Simulation summary

dehydrated amorphous SiO2 with strained, exposed Si sites and 1.4 free OH/nm², surface Si atom (bonded to 4 O, and to C of the adsorbate; 1.4 Å below the adsorbate-free surface's top heavy atom) beside intact adsorbed (benzene)(1,3-cyclohexadiene)ruthenium, coverage 0.69 per nm² by r2SCAN+rVV10 (remark: one small patch, and a learned potential made the glass; the surface is metastable, as it has a lower form) -> shortest Si–O bond 1.72 Å, d_max(Si–O) 1.76 Å, bond length between surface Si and adsorbate C 1.93 Å